formula	space group	system	theory	remark	result
W<sub>2</sub>LaAs<sub>5</sub>	P2<sub>1</sub>/c	-	r²SCAN+rVV10	-	net spin moment 0.00 μB per atom
GeS	P63mc	(10-10) surface	r2SCAN	perhaps lowered by a distortion	surface energy per unit area 0.12 J/m2
Rh2Al2Bi	P3m1	-	r²SCAN+rVV10	-	volume per atom 17.6 Å^3/atom
Nb<sub>2</sub>Se<sub>3</sub>	P6<sub>3</sub>22	-	r2SCAN	-	B<sub>0</sub> 86 GPa
CoLi<sub>5</sub>O<sub>4</sub>	Aea2	-	r²SCAN+U	-	E(lowest non-altermagnetic order) − E(lowest altermagnetic order) -6.4 meV per magnetic atom
Zn<sub>2</sub>NiCa<sub>2</sub>P<sub>3</sub>	P6<sub>3</sub>/mmc	-	r2SCAN	the magnetic order is undecided	net spin moment 0.04 μB per atom
SrSi<sub>8</sub>	R-3m	-	r2SCAN	-	E<sub>form</sub> -0.10 eV/atom
Sc<sub>2</sub>Zn<sub>2</sub>O<sub>5</sub>	Pnnm	-	r2SCAN	-	volume per atom 11.4 Å^3/atom